Computed values

* amorphous InGaZnO4, O atom (bonded to 1 In, 1 Ga and 1 Zn; 3.28 Å from the defect) at an O vacancy holding one H (charge +1; as H on metal; the missing O was bonded to 1 In, 2 Ga and 1 Zn; nearest metals Ga at 1.9 Å, Zn at 2.1 Å, In at 2.3 Å, Ga at 2.5 Å and Ga at 2.9 Å): DFT-r2SCAN (remark: not checked against measurements; a learned potential made the glass; without the cell's charged background, about 0.2 eV higher per unit of positive charge; with the core hole its sign may differ) O 1s binding energy shift in the initial-state approximation, relative to the O mean in the pristine film -0.30 eV, initial-state oxygen 1s core-electron binding energy minus that of the same atom without the defect -0.13 eV
* amorphous oxide with a metal composition of In:Ga:Zn = 5:1:6, O atom (bonded to 1 In and 3 Zn; 3.84 Å from the defect) at interstitial H (charge +1; as a hydroxyl; nearest metals In at 2.5 Å, In at 2.7 Å, In at 2.7 Å, Zn at 2.8 Å and Zn at 3.0 Å): DFT-r2SCAN (remark: not checked against measurements; a learned potential made the glass; without the cell's charged background, about 0.2 eV higher per unit of positive charge; with the core hole its sign may differ) O 1s binding energy shift in the initial-state approximation, relative to the O mean in the pristine film 0.60 eV, initial-state oxygen 1s core-electron binding energy minus that of the same atom without the defect 0.56 eV
* amorphous ternary oxide containing indium and gallium in a mole ratio of 3 to 1, O atom (bonded to 1 In and 2 Ga; 3.22 Å from the defect) at an O vacancy holding one H (charge -1; as H on metal; the missing O was bonded to 3 In and 1 Ga; nearest metals Ga at 1.6 Å, In at 2.3 Å, In at 2.6 Å, In at 3.0 Å and In at 3.6 Å): DFT-r2SCAN (remark: not checked against measurements; a learned potential made the glass; it may ionize in a larger cell; metals trap two of the electrons, and in HSE06 such forms are almost never as stable as charge +1; without the cell's charged background, about 0.2 eV higher per unit of positive charge; with the core hole its sign may differ) O 1s binding energy shift in the initial-state approximation, relative to the O mean in the pristine film 0.13 eV, initial-state oxygen 1s core-electron binding energy minus that of the same atom without the defect 0.09 eV